First-principles data

Calculations on Os_Ti in rutile (O2Ti) (charge +2, spin 1, about C2h symmetry, nucleus: Os with 6 O at 1.87 to 1.95 Å, part of the defect and with the most spin) with PBEsol on HSE06 geometries (remark: transition-metal guests' couplings missed their lab check; much of the isotropic part may be the PAW potential's error; the PAW potential made test molecules' isotropic parts too large; the orbital term is left out, and may be large; the isotropic part lacks core polarization) yield a ¹⁸⁹Os HFC constant a_iso of -193 MHz.